Calculated properties

Q: What does transition-state theory on rev-vdW-DF2//r2SCAN+rVV10 give for the reaction O-H* + AlEt3 → O-AlEt2* + C2H6 (AlEt3 = triethylaluminium) at a full inhibitor layer of (dimethylamino)trimethylsilane (bound by SiMe3(NMe2) + H* → SiC3H9* + C2H7N; 2.8 per nm²), less one molecule per cell, on amorphous SiO$_2$ film surface with an areal OH density of 4.1/nm² (supercell area 1.45 nm², p$_{gas}$ = 10 Pa) (remark: not checked against measurements; one patch of a glass that a learned potential made; the slab has a lower form; with estimated vibrations)?
A: The Arrhenius activation energy of the reaction from the adsorbed state (250 °C) is 0.64 eV, the log10 of the rate constant of the reaction from the adsorbed state in s⁻¹ (250 °C) is 6.9, the log10 of the reverse rate constant in s⁻¹ (250 °C) is -10.8, the Arrhenius activation energy of desorption of the gaseous product (250 °C) is 0.19 eV, the log10 of the rate constant of desorption of the gaseous product in s⁻¹ (250 °C) is 12.8 and the log10 of the reaction probability per collision (250 °C) is -4.5.